With HSE06, we obtain for BaGe2 in #191 a DOS near EF (about ±0.2 eV) of 0.440 states/eV per atom. With LDA, we obtain for GaAlNSb in #156 a DOS near EF (about ±0.2 eV) of 0.229 states/eV per atom. With r2SCAN, we obtain for Ir8Ni in #139 (+1.5% uniaxial strain parallel to [100]) a DOS near EF (about ±0.2 eV) of 1.058 states/eV per atom, an elastic strain energy of 4.882 meV/atom and a tension-positive uniaxial stress of 7.298 GPa. With r2SCAN, we obtain for TaMn2Ga in P4/mmm (remark: doubtful: the run may have ended in a false, metastable or unconverged electronic or spin state) a DOS near EF (about ±0.2 eV) of 0.673 states/eV per atom, an average Fermi velocity of 2.877 10⁵ m/s, a spin polarization ratio near the Fermi energy of -17.97 % and a maximum site-projected spin moment of 2.195 Bohr magnetons. Calculations on Ti3NiS6 in R-3 (+1.6% biaxial strain in the (0001) plane, other dimensions held) with r2SCAN yield a DOS near EF (about ±0.2 eV) of 0.355 states/eV per atom, an elastic strain energy of 4.948 meV/atom and a mean biaxial stress (tension positive) of 3.172 GPa. Calculations on Co2TiSi2 in #139 (same cell size and shape as Co2HfSi2) with PBEsol yield a DOS near EF (about ±0.2 eV) of 0.609 states/eV per atom. Calculations on IrRh6Cd in #123 with r2SCAN+SOC (remark: doubtful: the average over energy may be far from the value at the Fermi level itself, and can even change the other way) yield a DOS near EF (about ±0.2 eV) of 1.014 states/eV per atom. Calculations on ZrMoGe4 in #22 with LDA yield a DOS near EF (about ±0.2 eV) of 0.358 states/eV per atom. With HSE06, we obtain for Cd4HgSeTe4 in #107 a DOS near EF (about ±0.2 eV) of 0.270 states/eV per atom. Calculations on TaP in #63 with SCAN yield a DOS near EF (about ±0.2 eV) of 0.404 states/eV per atom and an average Fermi velocity of 5.487 10⁵ m/s. With r2SCAN, we obtain for Ca2La2Pd2CuAg in #8 (at 1.5 gigapascals) a DOS near EF (about ±0.2 eV) of 0.661 states/eV per atom. With GAM, we obtain for MoCo3Si4 in R3 (-3% biaxial strain in the (10-10) plane) a DOS near EF (about ±0.2 eV) of 0.796 states/eV per atom. Calculations on RhNi7 in #225 (-2.4% (001) biaxial strain, out-of-plane dimension fixed) with HSE06 yield a DOS near EF (about ±0.2 eV) of 0.359 states/eV per atom, a spin polarization ratio near the Fermi energy of -24.19 % and a maximum site-projected spin moment of 1.169 Bohr magnetons. With r2SCAN-L, we obtain for Ta7Co in #200 (+1.5% isotropic strain within the (001) plane) a DOS near EF (about ±0.2 eV) of 0.979 states/eV per atom. With HSE06, we obtain for Li3Ag2Cu in Amm2 (-3% biaxial strain in the (001) plane) a DOS near EF (about ±0.2 eV) of 0.265 states/eV per atom. Calculations on Nb5Cu2 in #139 with WC yield a DOS near EF (about ±0.2 eV) of 0.969 states/eV per atom. With LDA, we obtain for C15 NbCo2 in #227 (remark: doubtful: the average over energy may be far from the value at the Fermi level itself, and can even change the other way) a DOS near EF (about ±0.2 eV) of 1.505 states/eV per atom. Calculations on Cr4NiGaC2 in #187 (+1.5% uniaxial strain parallel to [11-20]) with r2SCAN yield a DOS near EF (about ±0.2 eV) of 0.966 states/eV per atom, an elastic strain energy of 2.277 meV/atom and a tension-positive uniaxial stress of 4.546 GPa. With LDA, we obtain for BaPbNCl in #25 a DOS near EF (about ±0.2 eV) of 0.287 states/eV per atom and an average Fermi velocity of 3.894 10⁵ m/s. Calculations on CaIn2Pb in P4/mmm with WC yield a DOS near EF (about ±0.2 eV) of 0.453 states/eV per atom, an average Fermi velocity of 7.779 10⁵ m/s, a VRH shear modulus G of 17.63 GPa, a Hill-averaged Young's modulus of 46.37 GPa, an elastic stiffness c11 of 62.00 GPa and an elastic stiffness c12 of 33.13 GPa. Calculations on Y5CuIn4 in #123 with BLYP yield a DOS near EF (about ±0.2 eV) of 0.702 states/eV per atom. With HSE06, we obtain for KZn4Bi3 in P4/mmm a DOS near EF (about ±0.2 eV) of 0.090 states/eV per atom. Calculations on YAl2 in #227 with HSE06 yield a DOS near EF (about ±0.2 eV) of 0.486 states/eV per atom. With PBEsol+SOC, we obtain for Co3AgAl4 in #156 a DOS near EF (about ±0.2 eV) of 0.845 states/eV per atom, a maximum site-projected spin moment of 1.405 Bohr magnetons and a maximum on-site orbital magnetic moment (absolute value) of 0.093 Bohr magnetons. Calculations on hcp Mn in P63/mmc (at 10 GPa, started as hcp) with MS1 yield a DOS near EF (about ±0.2 eV) of 1.198 states/eV per atom and an enthalpy difference with respect to the P63/mmc structure of 25.32 meV/atom. With LDA, we obtain for TaSn2SSe5 in #156 (-0.75% isotropic strain within the (0001) plane) a DOS near EF (about ±0.2 eV) of 0.273 states/eV per atom. With HSE06, we obtain for Mo2N in #136 a DOS near EF (about ±0.2 eV) of 0.496 states/eV per atom. With SCAN, we obtain for NiCu6Zn in #123 (+1.5% isotropic strain within the (001) plane) a DOS near EF (about ±0.2 eV) of 0.334 states/eV per atom. With LDA, we obtain for Pt2NiCuAl6 in #38 a DOS near EF (about ±0.2 eV) of 0.251 states/eV per atom. With SCAN, we obtain for Mg3La4Sn in #166 a DOS near EF (about ±0.2 eV) of 0.962 states/eV per atom. With LAK, we obtain for In2Ge5 in #166 (remark: doubtful) a DOS near EF (about ±0.2 eV) of 0.423 states/eV per atom. With r2SCAN-L, we obtain for Sc2TaC2 in C2/c (-3% biaxial strain in the (001) plane) a DOS near EF (about ±0.2 eV) of 0.349 states/eV per atom.